At the DFT-LDA level, monoclinic RuPdNi2Ge4 (Pm) (+1.5% biaxial strain in the (100) plane) shows a calculated band gap of 0.00 eV.
According to DFT (PBE), trigonal Rb2Li2TeSe3 (P3m1) (at 0.5 GPa) has a calculated band gap of 0.64 eV.